Simulation summary

1. Ca11Bi2O11 (Pmna): rev-vdW-DF2 magnetic moment per atom 0.00 Bohr magnetons per atom